DFT results

Compound, Space group, Functional, Formation energy [eV/atom], expt.
Mg4Hg2In2Te, #139, DFT (r2SCAN), -0.2, -
Na5SnSb4, #83, r2SCAN+rVV10, -0.4, -
CaMg3(CO3)4, #155, DFT (r2SCAN), -2.3, "formation enthalpy -4529.6 kJ/mol (huntite, 298.15 K)"
AgBiP2S6, #4, DFT (r2SCAN), -0.3, -
Cs2SiH6, Fm-3m, r2SCAN+rVV10, -0.3, -
La2V2C3, #12, DFT (r2SCAN), -0.4, -
PdPtGa, #62, DFT (r2SCAN), -0.6, -
SmAuSb2, #129, r2SCAN+rVV10, -0.8, -